First-principles data

α-cristobalite SiO2(101) surface with 4.9 single silanol groups per nm², band of the Mo-O stretch of OH bonded to Mo (mixed with the torsion of OH bonded to Mo; 2 modes per cell) at the reacting site after the step O-MoOCl3* + H2O → O-MoOCl2(OH)* + HCl (earlier: MoOCl4 binds at O-H and loses Cl as HCl), simulation cell of 1.6 nm²
functional: r²SCAN+rVV10
remark: such values missed their lab check in r2SCAN+rVV10; the product may have lower forms; less sure, as it couples to atoms that were held
position of the band's lowest-lying mode in the harmonic approximation: 759 cm⁻¹
ω_harm (highest mode of the band): 786 cm⁻¹
harmonic vibrational frequency for an electric field normal to the surface: 770 cm⁻¹
harmonic IR band position for light polarized parallel to the surface: 761 cm⁻¹